Calculations on the Σ21 (4-21)[11-2] symmetric tilt grain boundary in fcc Ag with DFT-r2SCAN yield a d_min(Ag-Ag) of 2.65 Å.